DFT results

amorphous Si3N4 film surface with NH2 and NH site densities of 4.3 and 4.3 nm⁻², respectively, reaction N-H* + Ru(cymene)(chd) → N-Ru(cymene)(chd·H)* (Ru(cymene)(chd) = (1,3-cyclohexadiene)(p-cymene)ruthenium) at a full inhibitor layer of acetic acid (bound by AcOH + NH2* → C2H3O2* + NH3; 4.3 per nm²), 1.16 nm² supercell by r²SCAN+rVV10 (remark: a spectator ligand has slipped on or left its metal; one patch of a glass that a learned potential made; the slab has a lower form) -> partial charge of the reacting N atom at the transition state from Bader analysis -2.04 e, partial charge of the reacting H atom at the transition state from Bader analysis 0.22 e, partial charge of the reacting Ru atom at the transition state from Bader analysis 0.64 e, partial charge of the reacting C atom at the transition state from Bader analysis -0.12 e